Simulation summary

formula & case & theory & remark & shortest bond from adsorbate N to surface Ir [Å] & largest change in Si-N bond length on adsorption [Å] & largest change in Si-H bond length on adsorption [Å] \\
\hline
trisilylamine adsorbed on Ir(111), with a quarter layer of O in fcc hollows (2×2) & molecularly adsorbed at 0.98 per nm² & r2SCAN+rVV10 & at best metastable, as a reacted form is lower in r2SCAN+rVV10 & 2.37 & 0.079 & -0.010 \\